EuFe2P2 (I4/mmm), (101) surface, 3.5 Å film by HSE06 => density of states within about 0.2 eV of the Fermi level 0.177 states/eV per atom, spin polarisation near the Fermi level 44.27 %, largest spin moment on one atom 6.910 μB
C2Hf2N3Nb3 (C2/m) by r2SCAN+SOC => density of states within about 0.2 eV of the Fermi level 0.341 states/eV per atom
Cd3Sb3Tl2 (P-1), Pb substitutional on Sb (next to 3 Cd and 1 Sb), substituted fraction x = 1/12 by r2SCAN (remark: doubtful: it includes the strain energy of another functional's geometry) => substitution energy 0.71 eV
BiF3 (Cmcm) by PET-MAD-S 1.6 (machine-learned potential) => formation energy -2.63 eV/atom [lab value: BiF3 (phase not stated): formation enthalpy = -2.359 eV/atom (298 K)]